Crystal  Symmetry  System  Functional  Remark  Result
α-cristobalite SiO2(101) surface with 4.9 single silanol groups per nm²  -  band of the C-C stretch of CH bonded to two C and Hf (mixed with the bend of CH bonded to two C and Hf; the highest in wavenumber of 3 such; 2 modes per cell) at the reacting site after the step O-H* + Hf(MeCp)2Me(OMe) → O-Hf(MeCp)2(OMe)* + CH4, 1.6 nm² cell  GGA-PBEsol  such values missed their lab check in r2SCAN+rVV10; the product may have lower forms  harmonic wavenumber (intensity-weighted mean) 1499 cm-1
diamond cubic Si  Fd-3m  F_{i} center, charge +1, C2 symmetry, local vibrational mode: the only one, an asymmetric Si-F-Si stretch  HSE06 at r2SCAN's lattice  -  harmonic wavenumber (64-site cell, one k-point) 620 cm-1